{"formula": "Mn3ReO8", "sg": "P-3m1", "xc": "r²SCAN", "bulk modulus [GPa]": 133}